DFT results

We ran harmonic transition-state theory on optB88-vdW//rev-vdW-DF2 on F–H bond scission in adsorbed HF on Mo(110) with a F precoverage of 10.7 × 10^14 cm⁻² (periodic surface cell of 1.12 square nanometres) (remark: the same calculation in rev-vdW-DF2 missed its lab check on clean surfaces' barriers; an adsorbed state may be short-lived; the layer has a lower arrangement that the search missed; the layer rearranges into a higher form than its reference, and a lower one may exist) and found that its log10(k<sub>f</sub>/s⁻¹) at 200 °C is 9.3, its log10(k<sub>f</sub>/s⁻¹) at 300 °C is 10.1 and its log10(k<sub>f</sub>/s⁻¹) at 400 °C is 10.6. When the reaction Hf(NMe2)4 → C8H23HfN4* + H* (by C-H scission; Hf(NMe2)4 = tetrakis(dimethylamido)hafnium) at a full inhibitor layer of chlorotrimethylsilane (bound by SiMe3Cl → SiC3H8Cl* + ½ H2; 1.9 per nm²), less one molecule per cell, on clean (0001) surface of ruthenium (surface cell area 1.57 nm², p = 10 Pa) is calculated with transition-state theory on optB88-vdW//r2SCAN+rVV10 (remark: not checked against measurements; the inhibitors move aside, over an unknown barrier; the reference layer relaxed to a lower form; with estimated vibrations), the Arrhenius activation energy E<sub>a</sub> with the adsorbed state as initial state, T = 250 °C is 0.33 eV, the lg(k/s⁻¹) for the reaction starting from the adsorbed state, 250 °C is 9.9, the log10(k<sub>rev</sub>/s⁻¹) at 250 °C is 6.0 and the log10 of the reaction probability at 250 °C is 0.0. We ran HSE06 on r2SCAN geometries on a Ga atom (neighbours O at 1.84, 1.85 and 1.88 Å; nearest metal Ga at 2.88 Å; 1.62 Å from the defect) with the most spin in its sphere at an O vacancy (charge +1; the missing O was bonded to 2 Ga and 1 Zn; nearest metals Ga at 1.6 Å, Zn at 2.0 Å, Ga at 2.5 Å, Zn at 2.9 Å and Ga at 3.1 Å) in Ga-Zn-O in the amorphous phase (Ga:Zn at. ratio 2:1) (remark: a learned potential made the glass; this form is never the stable one in HSE06) and found that its s contribution to the local spin moment in the PAW sphere is 0.132 electrons, its p-projected spin density integrated over the atomic PAW sphere is 0.129 electrons and its n<sub>d</sub>↑ − n<sub>d</sub>↓ in the atom's PAW sphere is 0.007 electrons. We ran r2SCAN+rVV10 on one CH4 molecule in amorphous phase of SiO<sub>2</sub> (remark: not checked against measurements; a learned potential made the glass) and found that its energy of solution at the energetically preferred site (w.r.t. the free gas, negative means bound, median of 5 model cells) is -0.30 eV and its zero-point-corrected solution energy at the lowest-energy site (gas-phase reference, negative when bound, median over 5 cells) is -0.27 eV.